Ca2 O2 Sb2 Se3 in C2/m, #12, (001) face, terminated by half a plane of Se, with Sb beneath, from the bulk band edges | r2SCAN | electron affinity 4.15 eV
Al1 H6 K2 Li1 in R-3m, #166, (01-12) face, K-terminated, with H beneath, from the bulk band edges | r2SCAN | electron affinity 0.26 eV